| Formula | Symmetry | Case | Theory | Remark | Ballistic conductance ratio G/G_clean (same crystallographic direction) |
|---|---|---|---|---|---|
| hexagonal cobalt | No. 194 | freestanding 0.79-nm-thick (0001)-oriented thin film, 4 atomic layers, with 9.6 H atoms/nm² adsorbed in an ordered layer on the top face, 300 K, current along [11-20] | PBEsol | not checked against measurements; for the clean film: a lower magnetic state may have been missed | 0.842 |